First-principles data

1. ZrTiRh (space group P4/nmm, No. 129): r2SCAN meta-GGA (remark: without LO-TO splitting) maximum zone-center phonon frequency (no LO-TO splitting) 300 cm-1